Within r²SCAN, a dilute Pt solute in Co2Si [Pnma] (remark: it replaces Co; with a chemical potential of 0.0 eV for the replaced atom) is found to have a heat of solution from its element of -0.19 eV.
Within r²SCAN, a dilute Sb solute in Au [Fm-3m] (remark: it replaces Au) is found to have a heat of solution from its element of 0.57 eV, a heat of solution at saturation of 0.66 eV, a change of volume of 7.2 Å³ per solute atom and a strongest binding with a neighbouring vacancy of 0.21 eV.
A dilute substitutional N impurity at the S site in Co8RhS8 [Fm-3m, No. 225] was studied in r²SCAN (remark: with a chemical potential of -1.02 eV for the replaced atom), where its heat of solution from its element equals 0.51 eV.
Within r²SCAN, a dilute B solute on Ge's site in TiCuGe [Pnma] (remark: with a chemical potential of -0.27 eV for the replaced atom) is found to have a heat of solution from its element of 0.34 eV.
Within r2SCAN+rVV10, zinc dissolved at low concentration in NiAs-type ScTe [P63/mmc, No. 194] (remark: it replaces Te; with a chemical potential of -2.6 eV for the replaced atom) is found to have a heat of solution from its element of -0.02 eV.
Within r²SCAN, gallium dissolved at low concentration in Ta4AlC3 MAX phase (remark: it replaces Al; with a chemical potential of -0.16 eV for the replaced atom) is found to have a heat of solution from its element of -0.12 eV.
Within r²SCAN, cobalt dissolved at low concentration in Ti6O [P-31c, No. 163] (remark: it replaces Ti; with a chemical potential of -0.03 eV for the replaced atom) is found to have a heat of solution from its element of 1.13 eV.
Within r²SCAN, platinum dissolved at low concentration in Ru (remark: it replaces Ru) is found to have a heat of solution from its element of 0.00 eV, a heat of solution at saturation of 0.07 eV, a change of volume of 1.6 Å³ per solute atom and a strongest binding with a neighbouring vacancy of 0.25 eV.
Within r²SCAN, a dilute Ag solute in ThRu2Si2 [I4/mmm] (remark: it replaces Ru; with a chemical potential of -1.35 eV for the replaced atom) is found to have a heat of solution from its element of 0.75 eV.
Within r²SCAN, barium dissolved at low concentration in Ru4Al3B2 [P4/mmm, No. 123] (remark: it replaces Al; with a chemical potential of -1.45 eV for the replaced atom) is found to have a heat of solution from its element of 4.78 eV.
Aluminum dissolved at low concentration in CoRu3 [P-6m2, No. 187] was studied in r²SCAN (remark: it replaces Co; with a chemical potential of 0.0 eV for the replaced atom), where its heat of solution from its element equals -1.22 eV.
Within r²SCAN, a dilute Ga solute in Ti2GeSi3 [Pmmn] (remark: it replaces Ge; with a chemical potential of 0.0 eV for the replaced atom) is found to have a heat of solution from its element of -0.25 eV.
Within r²SCAN, ruthenium dissolved at low concentration in face-centered tetragonal In (remark: it replaces In) is found to have a heat of solution from its element of 1.21 eV, a heat of solution at saturation of 2.19 eV and a change of volume of -28.0 Å³ per solute atom.
Within r2SCAN+rVV10, a dilute Mn solute in Cu2ZnGeTe4 [I-42m] (remark: it replaces Zn; with a chemical potential of -1.07 eV for the replaced atom) is found to have a heat of solution from its element of -1.02 eV.
Within r²SCAN, a dilute Te solute in ScPdGe [P-62m] (remark: it replaces Ge; with a chemical potential of -1.11 eV for the replaced atom) is found to have a heat of solution from its element of -1.10 eV.
Within r²SCAN, a dilute B solute on Si's site in Fe2Si [P-3m1] (remark: with a chemical potential of -0.39 eV for the replaced atom) is found to have a heat of solution from its element of 1.26 eV.